{"formula": "an adlayer of C2H5 on W(110)", "case": "1.14 nm² cell", "xc": "rev-vdW-DF2", "remark": "a forced packing, past saturation", "work function Φ at 9.7 nm⁻² [eV]": 3.13, "q_Bader per adsorbate (average, 9.7 nm⁻²) [e]": -0.48, "work function Φ at 10.5 nm⁻² [eV]": 3.18, "q_Bader per adsorbate (average, 10.5 nm⁻²) [e]": -0.47}
{"formula": "TiN", "sg": "Fm3̄m, #225", "case": "isolated [111] wire in vacuum, 0.63 nm in diameter,, wire stoichiometry Ti₁₂N₁₂, 24 atoms in the 1D unit cell", "xc": "PBEsol on rescaled r²SCAN geometries", "remark": "this method missed its lab check on elements' work functions", "Φ [eV]": 3.14}
{"formula": "copper (111) surface with adsorbed BH", "case": "A = 0.9 nm²", "xc": "rev-vdW-DF2", "remark": "lies above a mixture of thinner and denser layers in rev-vdW-DF2", "work function Φ at 4.4 nm⁻² [eV]": 5.38, "q_Bader per adsorbate (average, 4.4 nm⁻²) [e]": -0.13, "work function Φ at 8.9 nm⁻² [eV]": 5.52, "q_Bader per adsorbate (average, 8.9 nm⁻²) [e]": -0.12, "work function Φ at 13.3 nm⁻² [eV]": 5.23, "q_Bader per adsorbate (average, 13.3 nm⁻²) [e]": -0.10}
{"formula": "pseudomorphic Ni film on V(110)", "case": "3 ML film", "xc": "r²SCAN+rVV10", "remark": "the slab's magnetism may be an artefact", "surface work function [eV]": 4.65, "shortest distance between the first layer and substrate V atoms [Å]": 2.43, "average Bader charge of the first-layer atoms [e]": -0.40, "layer-resolved Hirshfeld spin moment per atom of the top layer, absolute value [μB]": 0.87, "first moment of the top layer's d-projected DOS relative to EF [eV]": -1.57}
{"formula": "Rh(111) surface carrying 8.0 adsorbed hydrogen atoms per nm², with no termination before adsorption", "case": "cell area 0.75 nm²", "xc": "r²SCAN+rVV10", "remark": "its electronic state is in doubt; r2SCAN+rVV10's magnetism here may be an artefact; this method missed its lab check on level shifts", "surface work function [eV]": 5.33, "work function change upon surface modification [eV]": 0.09}
{"formula": "CHC adlayer on the Al-terminated Al₃Ta (110) facet", "case": "A = 1.4 nm²", "xc": "rev-vdW-DF2", "work function Φ at 0.7 nm⁻² [eV]": 3.91, "q_Bader per adsorbate (average, 0.7 nm⁻²) [e]": -1.97}
{"formula": "an adlayer of CN on Al/Co-terminated CoAl(110)", "case": "0.91 nm² cell", "xc": "rev-vdW-DF2", "work function Φ at 1.1 nm⁻² [eV]": 5.22, "q_Bader per adsorbate (average, 1.1 nm⁻²) [e]": -1.13, "work function Φ at 2.2 nm⁻² [eV]": 5.41, "q_Bader per adsorbate (average, 2.2 nm⁻²) [e]": -1.12, "work function Φ at 3.3 nm⁻² [eV]": 5.56, "q_Bader per adsorbate (average, 3.3 nm⁻²) [e]": -1.11}
{"formula": "clean (110) surface of molybdenum", "case": "full inhibitor layer of acetylacetone (enol) (bound by Hacac → C5H7O2* + ½ H2), 1.54 nm² supercell, coverage of 3.3 molecules/nm²", "xc": "r²SCAN+rVV10", "remark": "this form may be reached only by further steps", "work function (WF) [eV]": 3.08}
{"formula": "CH₃-covered Al/Rh-terminated RhAl(110)", "case": "A = 1.01 nm²", "xc": "rev-vdW-DF2", "work function Φ at 9.9 nm⁻² [eV]": 4.31, "q_Bader per adsorbate (average, 9.9 nm⁻²) [e]": -0.32, "work function Φ at 10.9 nm⁻² [eV]": 4.13, "q_Bader per adsorbate (average, 10.9 nm⁻²) [e]": -0.32}
{"formula": "Al(111) surface carrying 10.9 adsorbed sulfur atoms per nm², with no termination before adsorption", "case": "cell area 0.83 nm²", "xc": "RPBE//r²SCAN+rVV10", "remark": "a rebuilt layer, which a real surface needn't reach; r2SCAN+rVV10 missed its lab check on level shifts", "surface work function [eV]": 4.39, "work function change upon surface modification [eV]": 0.37}
{"formula": "SiH₃ adsorbed on Ni-terminated δ-Ni₂Si(100) (axes b < a < c)", "case": "A = 1.05 nm²", "xc": "rev-vdW-DF2", "work function Φ at 3.8 nm⁻² [eV]": 4.79, "q_Bader per adsorbate (average, 3.8 nm⁻²) [e]": 0.13, "work function Φ at 4.8 nm⁻² [eV]": 4.80, "q_Bader per adsorbate (average, 4.8 nm⁻²) [e]": 0.10, "work function Φ at 5.7 nm⁻² [eV]": 4.71, "q_Bader per adsorbate (average, 5.7 nm⁻²) [e]": 0.10}
{"formula": "pseudomorphic Zr on Nb(100)", "case": "1 monolayer", "xc": "r²SCAN+rVV10", "surface work function [eV]": 3.50, "shortest distance between the first layer and substrate Nb atoms [Å]": 2.90, "average Bader charge of the first-layer atoms [e]": 0.39, "layer-resolved Hirshfeld spin moment per atom of the top layer, absolute value [μB]": 0.00, "first moment of the top layer's d-projected DOS relative to EF [eV]": 1.51}
{"formula": "NiSi", "sg": "Pnma, #62", "case": "freestanding 3.07-nm-thick (100)-oriented thin film, slab of 48 atomic layers cleaved to leave Si 0.87 Å above the underlying Ni plane on each face", "xc": "PBEsol on rescaled r²SCAN geometries", "remark": "this method missed its lab check on elements' work functions", "Φ [eV]": 4.89}
{"formula": "Ag", "sg": "Fm-3m", "case": "free-standing 0.73 nm thick (110) film, 5 atomic layers", "xc": "RPBE on rescaled r²SCAN geometries", "remark": "this method missed its lab check on elements' work functions", "Φ [eV]": 3.99}
{"formula": "ruthenium (0001) surface with adsorbed CH₃C", "case": "A = 1.02 nm²", "xc": "rev-vdW-DF2", "work function Φ at 9.8 nm⁻² [eV]": 3.59, "q_Bader per adsorbate (average, 9.8 nm⁻²) [e]": -0.40, "work function Φ at 10.8 nm⁻² [eV]": 3.50, "q_Bader per adsorbate (average, 10.8 nm⁻²) [e]": -0.39, "work function Φ at 11.8 nm⁻² [eV]": 3.36, "q_Bader per adsorbate (average, 11.8 nm⁻²) [e]": -0.38}
{"formula": "pseudomorphic Pd film on Au(110)", "case": "1 ML coverage", "xc": "r²SCAN+rVV10", "surface work function [eV]": 4.68, "shortest distance between the first layer and substrate Au atoms [Å]": 2.68, "average Bader charge of the first-layer atoms [e]": 0.04, "layer-resolved Hirshfeld spin moment per atom of the top layer, absolute value [μB]": 0.00, "first moment of the top layer's d-projected DOS relative to EF [eV]": -1.53}